{"compound": "monoclinic gallium sesquioxide", "system": "beryllium substitutional on gallium, defect charge -1, Ga site with coordination number 4, local symmetry Cs", "method": "PBEsol at r²SCAN's lattice", "mean distance from Be to 3 O neighbours (for the defect's Be) [Å]": 1.662}